Nb2Mo5 (I4/mmm, #139), [110] axis strained uniaxially by +1.6%; SevenNet-l3i5 (machine-learned potential); energy relative to the unstrained cell: 1.105 meV/atom; uniaxial stress, positive in tension: 1.351 GPa